Calculated properties

When S_Pt⁰ in Pt1 S1 Te1 (space group No. 11) (pure-element reservoirs, 24-atom supercell) is calculated with WC, the formation energy is 1.16 eV.

When Vac_Cd⁰ (site 2 of 3) in ordered Cd0.375Hg0.5Zn0.125Te (space group No. 6) (pure-element reservoirs, 32-atom supercell) is calculated with DFT (LDA) (remark: doubtful: it includes the strain energy of another functional's geometry), the formation energy is 2.31 eV.

We ran PBEsol+D3(BJ) on Ca_Sn⁰ in Ca1 N2 Sn1 (space group No. 166) (pure-element reservoirs, 28-atom supercell) (remark: doubtful: it includes the strain energy of another functional's geometry) and found that its formation energy is 0.65 eV.

When Vac_Cu⁰ in Cu1 H2 K1 (space group No. 122) (pure-element reservoirs, 32-atom supercell) is calculated with hybrid DFT (HSE06) (remark: doubtful: it includes the strain energy of another functional's geometry), the formation energy is 1.96 eV.